DFT results

iron cobaltite in #74 | r2SCAN+U | OH* binding free energy ΔG_OH 1.40 eV | overpotential for water oxidation to O₂ 0.71 V | ΔG_O* − ΔG_OH* 1.94 eV | absolute deviation of ΔG_O − ΔG_OH from 1.6 eV 0.34 eV
Co7Si16As in Fm-3m | r²SCAN | volume 13.0 Å^3/atom
Ag18Bi5AuSe18 in #1 | HSE | computed minimum vertical gap between the valence and conduction bands 0.71 eV
Tl3ErSe3 (101) in #11 | r²SCAN | specific surface energy 0.13 J/m²
KGeAs in P63mc | r²SCAN | density 3.79 g/cc | E_compound − E_competing phases 34 meV per atom | atomization energy per atom 2.93 eV atom⁻¹
beta-HfB2O5 | r²SCAN | magnetic moment per atom 0.00 μB/atom
CaFe2O4-type calcium gallate | r2SCAN (on a learned potential's structures, which DFT didn't relax again where its forces were small, with any size correction from that potential's own relaxations) | interstitial Cu migration barrier along the lowest-energy path 0.466 eV
Ti6PtAu in #200 | r²SCAN | maximum magnetic moment on an individual atom 0.28 μB | Js 0.00 T | magnitude of the spin polarization at the Fermi level 0.00 % | energy of the lowest non-ferromagnetic order relative to the ferromagnetic state -7 meV per magnetic atom
La16Pd31B32C16Bi in #121 | r²SCAN | magnetic moment per atom 0.00 μB/atom
Y2Ni2In in #127 | r²SCAN | mean formation energy of a set of vacancies 1.29 eV
SrMg16Al12 (110) in #217 | r²SCAN | specific surface energy 0.75 J/m²
manganese(II) titanate in #161, neutral missing Ti atom (v_Ti), Ti-rich growth conditions | r2SCAN+U | formation enthalpy 9.00 eV
SrMg2Pt in #63 | r2SCAN+rVV10 | density 5.60 g/cc | E_compound − E_competing phases -15 meV per atom | atomization energy per atom 3.54 eV atom⁻¹ | total density of states (TDOS) at EF 0.54 per eV per atom
Bi2CuFeO6 in #146 | r2SCAN+U | rigidity modulus 57 GPa | modulus of elasticity 148 GPa
rock-salt CaO in Fm-3m | derived from HSE06, and from the study of doping limits (r2SCAN, against HSE06's band edges) | energy difference between the n-type and p-type doping limits 5.68 eV
Zn3TeS2 in #9 | r2SCAN+rVV10 | bulk elastic modulus 69 GPa